Calculations on the Si–N bond-breaking reaction of Si(NHSiH3)2F-NHSiH3 (a cluster representing silicon nitride) with HF and HCl in water (reactants plus 3 explicit H2O, preformed etchant complex conc. 1 M, associative mechanism) with ωB97M-V/C-PCM//B3LYP-D4 (remark: this method missed its lab check) yield a Gibbs energy of the third intermediate relative to the separated reactants (adduct, 25 °C) of -54.7 kJ/mol, a Gibbs energy of the fourth intermediate relative to the separated reactants (adduct, 25 °C) of -32.8 kJ/mol, a Gibbs energy of the fifth transition state relative to the separated reactants (2 H transfers, 25 °C) of -16.7 kJ/mol, a Gibbs energy of the fifth intermediate relative to the separated reactants (adduct, 25 °C) of -83.9 kJ/mol, a Gibbs energy of the sixth transition state relative to the separated reactants (Si-N breaks, 25 °C) of -41.2 kJ/mol and a Gibbs energy of the product complex relative to the separated reactants (25 °C) of -82.3 kJ/mol. Calculations on the attack by water, facilitated by aqueous H2PO4⁻, that cleaves the Si–N linkage of a Si(NH2)3-NH2 cluster representing silicon nitride (associative attack at 1 molar etchant, with 3 more water molecules included explicitly) with r2SCAN-D4/SMD//B3LYP-D4 (remark: this method missed its lab check) yield a Gibbs energy of the third intermediate relative to the separated reactants (adduct, 25 °C) of 3.2 kJ/mol, a Gibbs energy of the fourth intermediate relative to the separated reactants (adduct, 25 °C) of 2.6 kJ/mol, a Gibbs energy of the fifth intermediate relative to the separated reactants (adduct, 25 °C) of -17.4 kJ/mol, a Gibbs energy of the sixth intermediate relative to the separated reactants (adduct, 25 °C) of -62.0 kJ/mol, a Gibbs energy of the sixth transition state relative to the separated reactants (Si-O breaks and H transfer, 25 °C) of -2.0 kJ/mol and a Gibbs energy of the seventh intermediate relative to the separated reactants (adduct, 25 °C) of -62.0 kJ/mol. With ωB97M-V/C-PCM//B3LYP-D4, we obtain for Si–Si bond rupture in aqueous medium with HF2⁻ as the etching species (silicon represented by the cluster SiHF2–SiH3) (associative attack at 1 molar etchant, with 3 more water molecules included explicitly) (remark: this method missed its lab check) a Gibbs energy of the third intermediate relative to the separated reactants (with the bond broken and a new group on the center, 25 °C) of 31.0 kJ/mol and a Gibbs energy of the product complex relative to the separated reactants (25 °C) of -144.1 kJ/mol. With ωB97M-V/C-PCM//B3LYP-D4, we obtain for the OH⁻-induced splitting of the Si–N bond of the water-solvated silicon nitride cluster Si(NH2)F2-N(SiH3)2 (associative attack at 1 molar etchant, with 3 more water molecules included explicitly) (remark: this method missed its lab check) a Gibbs energy of the third intermediate relative to the separated reactants (adduct, 25 °C) of -62.5 kJ/mol, a Gibbs energy of the fourth intermediate relative to the separated reactants (adduct, 25 °C) of 1.5 kJ/mol, a Gibbs energy of the fifth transition state relative to the separated reactants (Si-N breaks, 25 °C) of 4.9 kJ/mol and a Gibbs energy of the product complex relative to the separated reactants (25 °C) of -73.8 kJ/mol. Calculations on the aqueous cleavage of the Si-N bond of SiF2-NH in the ring SiF2NH(SiH2NH)2 (a cluster model of silicon nitride) by F⁻ (3 further explicit waters, etchant at 1 mol/L, associative path) with r2SCAN-D4/SMD//B3LYP-D4 (remark: this method missed its lab check) yield a Gibbs energy of the third intermediate relative to the separated reactants (adduct, 25 °C) of -2.4 kJ/mol, a Gibbs energy of the fourth transition state relative to the separated reactants (Si-N breaks, 25 °C) of 0.6 kJ/mol and a Gibbs energy of the product complex relative to the separated reactants (25 °C) of -48.3 kJ/mol. Calculations on the aqueous cleavage of the Zr-O bond of Zr(OH)3-OZr(OH)3 (a cluster model of ZrO2) by H2O2 (keeping its O-O bond) (3 further explicit waters, etchant at 1 mol/L, a path on which the metal first binds the new group) with ωB97M-V/C-PCM//B3LYP-D4 (remark: this method missed its lab check; includes the metal's uptake of water; the metal may hold too few waters; forms with a further bridge, which can be much lower, were left out) yield a Gibbs energy of the third intermediate relative to the separated reactants (with the bond whole and a new group other than water on the metal, 25 °C) of -132.7 kJ/mol, a Gibbs energy of the fourth transition state relative to the separated reactants (Zr-O breaks, 25 °C) of -54.6 kJ/mol and a Gibbs energy of the product complex relative to the separated reactants (25 °C) of -109.8 kJ/mol. With ωB97M-V/C-PCM//B3LYP-D4, we obtain for the attack by water, facilitated by aqueous H2PO4⁻, that cleaves the Si–N linkage of a Si(NH2)2(OH)-NHSiH3 cluster representing silicon nitride (associative attack at 1 molar etchant, with 3 more water molecules included explicitly) (remark: this method missed its lab check) a Gibbs energy of the third intermediate relative to the separated reactants (adduct, 25 °C) of 7.6 kJ/mol, a Gibbs energy of the fourth intermediate relative to the separated reactants (adduct, 25 °C) of -27.7 kJ/mol, a Gibbs energy of the fifth transition state relative to the separated reactants (Si-O breaks, 25 °C) of 22.5 kJ/mol, a Gibbs energy of the fifth intermediate relative to the separated reactants (adduct, 25 °C) of -13.1 kJ/mol, a Gibbs energy of the sixth transition state relative to the separated reactants (H transfer, 25 °C) of 7.9 kJ/mol and a Gibbs energy of the sixth intermediate relative to the separated reactants (adduct, 25 °C) of -6.4 kJ/mol. With PBE0-D3(BJ)/SMD//B3LYP-D4, we obtain for the aqueous cleavage of the B-N bond of B(OH)2-NHBH2 (a cluster model of boron nitride) by H3PO4 (associative attack at 1 molar etchant, with 3 more water molecules included explicitly) (remark: this method missed its lab check) a Gibbs energy of the third intermediate relative to the separated reactants (adduct, 25 °C) of 54.6 kJ/mol, a Gibbs energy of the fourth transition state relative to the separated reactants (B-N breaks and H transfer, 25 °C) of 72.0 kJ/mol and a Gibbs energy of the product complex relative to the separated reactants (25 °C) of 5.3 kJ/mol. With r2SCAN-D4/SMD//B3LYP-D4, we obtain for the aqueous cleavage of the Ge-O bond of Ge(OH)2F-OGe(OH)3 (a cluster model of GeO2) by F⁻ (3 further explicit waters, etchant at 1 mol/L, associative path) (remark: this method missed its lab check) a Gibbs energy of the third intermediate relative to the separated reactants (adduct, 25 °C) of -10.2 kJ/mol, a Gibbs energy of the fourth transition state relative to the separated reactants (Ge-O breaks, 25 °C) of -8.3 kJ/mol and a Gibbs energy of the product complex relative to the separated reactants (25 °C) of -36.6 kJ/mol. With LC-ωPBE-D3(BJ)/SMD//B3LYP-D4, we obtain for the Si(NH2)F2-NH2 + HF reaction in water (Si–N bond breaking, silicon nitride cluster model) (associative attack at 1 molar etchant, with 3 more water molecules included explicitly) (remark: this method missed its lab check) a Gibbs energy of the third intermediate relative to the separated reactants (adduct, 25 °C) of -56.3 kJ/mol, a Gibbs energy of the fourth transition state relative to the separated reactants (Si-F forms, 25 °C) of -23.0 kJ/mol, a Gibbs energy of the fourth intermediate relative to the separated reactants (adduct, 25 °C) of -110.9 kJ/mol, a Gibbs energy of the fifth transition state relative to the separated reactants (Si-N breaks, 25 °C) of -52.7 kJ/mol and a Gibbs energy of the product complex relative to the separated reactants (25 °C) of -73.9 kJ/mol. With ωB97M-V/SMD//B3LYP-D4, we obtain for Si–N bond cleavage in Si(NHSiH3)2F-NHSiH3 (silicon nitride cluster model) via acid hydrolysis with aqueous H3O⁺ (associative attack at 1 molar etchant, with 3 more water molecules included explicitly) (remark: this method missed its lab check) a Gibbs energy of the third intermediate relative to the separated reactants (adduct, 25 °C) of 6.8 kJ/mol, a Gibbs energy of the fourth transition state relative to the separated reactants (Si-N breaks, 25 °C) of 19.3 kJ/mol and a Gibbs energy of the product complex relative to the separated reactants (25 °C) of -32.8 kJ/mol. Calculations on the H3O⁺-assisted cleavage of the Si–N bond of Si(NH2)F2-NHSiH3 (a Si3N4 model cluster) by HF in water (reactants plus 3 explicit H2O, preformed etchant complex conc. 1 M, associative mechanism) with LC-ωPBE-D3(BJ)/SMD//B3LYP-D4 (remark: this method missed its lab check) yield a Gibbs energy of the third intermediate relative to the separated reactants (adduct, 25 °C) of -50.0 kJ/mol, a Gibbs energy of the fourth transition state relative to the separated reactants (Si-F forms and 2 H transfers, 25 °C) of -25.0 kJ/mol, a Gibbs energy of the fourth intermediate relative to the separated reactants (adduct, 25 °C) of -95.9 kJ/mol, a Gibbs energy of the fifth transition state relative to the separated reactants (Si-N breaks, 25 °C) of -49.2 kJ/mol and a Gibbs energy of the product complex relative to the separated reactants (25 °C) of -105.7 kJ/mol.